monoclinic hafnium oxide in #14, defect pair of a carbon-for-oxygen substitution and a niobium-for-hafnium substitution (CO–NbHf), charge +2, spin 1/2, on the O site with 3 Hf at a mean 2.08 Å, about C1 symmetry, nucleus: O with 1 C at 1.40 Å, 1 Nb at 2.19 Å and 2 Hf at 2.23 to 2.24 Å, 1.4 Å from the atom with the most spin; DD-PBE0 on HSE06 geometries; isotropic ¹⁷O hyperfine constant A_iso -9.81 MHz; ¹⁷O anisotropic hfi parameter (A∥ − a)/2 -12.7 MHz; electric quadrupole interaction constant eQV_zz/h of O-17 -6.55 MHz; net unpaired spin inside the atomic Voronoi polyhedron 0.078 electrons